Task: estimate the DFT (r2SCAN) result for an O atom (bonded to 3 In and 1 Ga; 3.28 Å from the defect) at an O vacancy (charge +2; the missing O was bonded to 4 In; nearest metals In at 2.3 Å, In at 2.5 Å, In at 2.5 Å, In at 3.1 Å and In at 3.6 Å) in a-In–Ga–Zn–O with cation ratio In:Ga:Zn = 10:1:1 (remark: such values missed their lab check; a learned potential made the glass).
Answer: ¹⁷O QCC (C_Q) 3.40 MHz and EFG tensor asymmetry 0.77

Task: estimate the DD-PBE0 on HSE06 geometries result for a chromium-on-germanium substitution in rutile GeO2 [P42/mnm, No. 136] (charge -1, spin 3/2, about D2h symmetry, nucleus: O with 3 Ge at 1.87 to 1.92 Å, 3.94 Å from the atom with the most spin, mean of 8 alike).
Answer: a_iso(¹⁷O) -0.37 MHz, ¹⁷O anisotropic HFCC A_aniso (A∥ = A_iso + 2A_aniso) -0.20 MHz, quadrupolar coupling constant χ of oxygen-17 7.98 MHz and Voronoi spin population of the atom 0.001 electrons